| Formula | Case | Theory | Remark | Result |
|---|---|---|---|---|
| otherwise H-terminated Si(110) | gain peak (mostly the Si-H stretch of SiH bonded to three Si) in the infrared difference spectrum (after less before, reacting groups only, field normal to the surface, 20 cm-1 line width) of the step SiH2Cl2(g) → SiH2Cl* + Cl* (at two bonded surface atoms (bare Si and bare Si)), 1.3 nm² cell | r2SCAN+rVV10 | the product may have lower forms | harmonic vibrational frequency 2178 cm-1 |
| β-Si₃N₄ | Si(N)-Hf(Si) pair, charge +3, Cs symmetry, local vibrational mode: the highest of 3 found about its light atoms, mainly a stretch of N-Si | HSE06 at r2SCAN's lattice | further local modes may be missing; may lie within the host's longitudinal optical band | harmonic frequency 1152 cm-1 |